Computed values

| crystal | system | functional | remark | result |
|---|---|---|---|---|
| complexation equilibrium [Mn(C6H4O2)(H2O)4](aq) + C6H4O2²⁻(aq) ⇌ [Mn(C6H4O2)2(H2O)]²⁻(aq) + 3 H2O | ligand, in any protonation state: catecholate | PBE0-D3(BJ)/SMD//B3LYP-D4 with no outer waters | the same calculation in ωB97M-V/SMD missed its lab check; the method's mean absolute error on like measurements is 10.0 log units | base-10 logarithm of the binding constant K at 25 °C 16.8 |
| the aqueous equilibrium [Au(H2O)2]⁺ + Br⁻ ⇌ [AuBr(H2O)] + H2O | - | r2SCAN-D4/SMD//B3LYP-D4 with no outer waters | the same calculation in ωB97M-V/SMD missed its lab check; the method's mean absolute error on like measurements is 10.1 log units | base-10 logarithm of the binding constant K at 25 °C 19.6 |
| the aqueous equilibrium [Rh(H2O)6]³⁺ + C6H5N3 ⇌ [Rh(C6H5N3)(H2O)5]³⁺ + H2O | ligand, in any protonation state: benzotriazole | PBE0-D3(BJ)/SMD//B3LYP-D4 with 12 explicit outer waters | the same calculation in ωB97M-V/SMD missed its lab check; the method's mean absolute error on like measurements is 3.3 log units | base-10 logarithm of the binding constant K at 25 °C 8.1 |
| aqueous equilibrium [Ce(H2PO4)2(H2O)6]⁺ + H2PO4⁻ ⇌ [Ce(H2PO4)3(H2O)6] | ligand, in any protonation state: phosphate | ωB97M-V/C-PCM//B3LYP-D4 with no outer waters | the same calculation in ωB97M-V/SMD missed its lab check | base-10 logarithm of the binding constant K at 25 °C 7.3 |
| reaction of [Co(H2PO4)(H2O)5]²⁺ with H2PO4⁻ in water to give [Co(H2PO4)2(H2O)4]⁺ and H2O | ligand, in any protonation state: phosphate | PBE0-D3(BJ)/SMD//B3LYP-D4 with 12 explicit outer waters | the same calculation in ωB97M-V/SMD missed its lab check; the method's mean absolute error on like measurements is 3.3 log units; a structure keeps a stray imaginary mode | base-10 logarithm of the binding constant K at 25 °C 4.1 |
| reaction [Ba(H2O)9]²⁺ + NH3 ⇌ [Ba(NH3)(H2O)8]²⁺ + H2O in aqueous solution | - | ωB97M-V/C-PCM//B3LYP-D4 with no outer waters | the same calculation in ωB97M-V/SMD missed its lab check | base-10 logarithm of the binding constant K at 25 °C -0.3 |
| the aqueous equilibrium [Y(H3SiO4)(H2O)7]²⁺ + H3SiO4⁻ ⇌ [Y(H3SiO4)2(H2O)6]⁺ + H2O | ligand, in any protonation state: silicate | r2SCAN-D4/SMD//B3LYP-D4 with no outer waters | the same calculation in ωB97M-V/SMD missed its lab check; the method's mean absolute error on like measurements is 10.1 log units | base-10 logarithm of the binding constant K at 25 °C 10.4 |
| [Sn(C2H4O2)(OH)(H2O)2]⁺(aq) + C2H3O2⁻(aq) ⇌ [Sn(C2H3O2)2(H2O)2](aq) + H2O | ligand, in any protonation state: acetate | PBE0-D3(BJ)/SMD//B3LYP-D4 with no outer waters | the same calculation in ωB97M-V/SMD missed its lab check; the method's mean absolute error on like measurements is 10.0 log units | base-10 logarithm of the binding constant K at 25 °C 8.6 |
| the aqueous equilibrium [Bi(C3H4N2)(H2O)7]³⁺ + C3H4N2 ⇌ [Bi(C3H4N2)2(H2O)6]³⁺ + H2O | ligand, in any protonation state: pyrazole | PBE0-D3(BJ)/SMD//B3LYP-D4 with no outer waters | the same calculation in ωB97M-V/SMD missed its lab check; the method's mean absolute error on like measurements is 10.0 log units | base-10 logarithm of the binding constant K at 25 °C -0.8 |
| aqueous ligand substitution [Co(C2H7NO)(H2O)4]³⁺ + C2H7NO → [Co(C2H7NO)2(H2O)2]³⁺ + 2 H2O | ligand, in any protonation state: ethanolamine | ωB97M-V/SMD//B3LYP-D4 with no outer waters | this method missed its lab check; the method's mean absolute error on like measurements is 9.3 log units | base-10 logarithm of the binding constant K at 25 °C 15.0; ΔG° of reaction at 25 °C -85.5 kJ mol⁻¹ |
| the aqueous equilibrium [GaBr(H2O)5]²⁺ + Br⁻ ⇌ [GaBr2(H2O)4]⁺ + H2O | - | PBE0-D3(BJ)/SMD//B3LYP-D4 with no outer waters | the same calculation in ωB97M-V/SMD missed its lab check; the method's mean absolute error on like measurements is 10.0 log units | base-10 logarithm of the binding constant K at 25 °C 8.0 |
| complex formation step NH3 + [Rh(NH3)5(H2O)]³⁺ ⇌ [Rh(NH3)6]³⁺ + H2O in aqueous medium | - | PBE0-D3(BJ)/SMD//B3LYP-D4 with no outer waters | the same calculation in ωB97M-V/SMD missed its lab check; the method's mean absolute error on like measurements is 10.0 log units | base-10 logarithm of the binding constant K at 25 °C 10.5 |
| the aqueous equilibrium [La(H2O)9]³⁺ + SO4²⁻ ⇌ [La(SO4)(H2O)8]⁺ + H2O | ligand, in any protonation state: sulfate | PBE0-D3(BJ)/SMD//B3LYP-D4 with 12 explicit outer waters | the same calculation in ωB97M-V/SMD missed its lab check; the method's mean absolute error on like measurements is 3.3 log units | base-10 logarithm of the binding constant K at 25 °C 5.7 |
| the aqueous equilibrium [Co(C2H4NO2)2(H2O)2] + C2H4NO2⁻ ⇌ [Co(C2H4NO2)3]⁻ + 2 H2O | ligand, in any protonation state: glycinate | r2SCAN-D4/SMD//B3LYP-D4 with no outer waters | the same calculation in ωB97M-V/SMD missed its lab check; the method's mean absolute error on like measurements is 10.1 log units | base-10 logarithm of the binding constant K at 25 °C 9.5 |
| aqueous ligand exchange [Fe(H2O)6]³⁺ + C7H4O3²⁻ → [Fe(C7H4O3)(H2O)4]⁺ + 2 H2O | ligand, in any protonation state: salicylate | ωB97M-V/C-PCM//B3LYP-D4 with no outer waters | the same calculation in ωB97M-V/SMD missed its lab check | base-10 logarithm of the binding constant K at 25 °C 53.6 |
| the aqueous equilibrium [Hg(NH2OH)(H2O)5]²⁺ + NH2OH ⇌ [Hg(NH2OH)2(H2O)3]²⁺ + 2 H2O | ligand, in any protonation state: hydroxylamine | DLPNO-CCSD(T)/CBS//B3LYP-D4 plus ωB97M-V/SMD solvation with no outer waters | the same calculation in ωB97M-V/SMD missed its lab check; the method's mean absolute error on like measurements is 9.5 log units | base-10 logarithm of the binding constant K at 25 °C 10.3 |